First-principles data

Calculations on Na interstitial near the SiO2/Si3N4 interface (2.9 Å into the amorphous SiO2 from interface 2, bonded to 6 O at charge +1) with TASK (remark: one site in one model; shallow levels aren't counted) yield a stable charge across the gap of amorphous Si3N4 of 1 e.